At the r2SCAN molecular dynamics level, the recoil ejection of F from the surface of fluorinated bixbyite In₂O₃(111) with 3.4 bridging F per nm² (one run with a 9.617 eV kick on the outermost F, 2-fold F-In bonded to the surface, 50° from the outward normal at a random open azimuth, 1.78 nm² surface cell at 0 K) shows a normal component of the F kinetic energy after 8.27 fs of 3.58 eV, a normal component of the F kinetic energy after 16.97 fs of 2.64 eV, a normal component of the F kinetic energy after 28.74 fs of 1.57 eV, a normal component of the F kinetic energy after 41.97 fs of 1.07 eV and a normal component of the F kinetic energy after 58.73 fs of 0.84 eV.

According to r2SCAN molecular dynamics, the recoil ejection of F from the surface of restructured form of amorphous Al₂O₃ with F (F sitting 1.58 Å below the top atom, 2-fold coordinated to substrate Al, one run after a 9.44 eV kick straight out along the normal, lateral cell area 1.11 nm², 0 K) (remark: a learned potential made the glass) has a normal component of the F kinetic energy after 5.63 fs of 8.18 eV, a normal component of the F kinetic energy after 11.9 fs of 6.12 eV, a normal component of the F kinetic energy after 17.93 fs of 4.61 eV, a normal component of the F kinetic energy after 26.36 fs of 3.23 eV, a normal component of the F kinetic energy after 36.29 fs of 2.30 eV and a normal component of the F kinetic energy after 47.66 fs of 1.76 eV.

According to r2SCAN molecular dynamics, the recoil ejection of F from the surface of initially bare Al(110), then modified (added F: 1.1 per nm²) (kick along the outward normal to the F atom, which has 1 F-Al bond to the surface and is outermost, 0.90 nm² cell at 0 K, one trajectory after a recoil of 6.581 eV) (remark: the fragment may still share charge with the slab where its flight was stopped) has a normal component of the F kinetic energy after 74.97 fs of 1.11 eV.